DFT results

| crystal | symmetry | system | functional | result |
|---|---|---|---|---|
| NbTa₂Hf₂C₅ | R3̄m | under biaxial strain of +2% in the (0001) plane | GGA-PBEsol | a-axis lattice constant 3.250 Å; unit-cell parameter c 38.52 Å; ρ 12.32 g/cm³; average nearest-neighbor distance ⟨dNN⟩ 2.262 Å; d_min(Hf–first shell) 2.296 Å; distance from hafnium to the furthest atom in its first coordination sphere 2.315 Å |
| TiZr₂O₆ | P3̄m1 | - | GGA-PBE | a-axis lattice constant 3.570 Å; unit-cell parameter c 8.592 Å; ρ 5.715 g/cm³; average nearest-neighbor distance ⟨dNN⟩ 2.127 Å |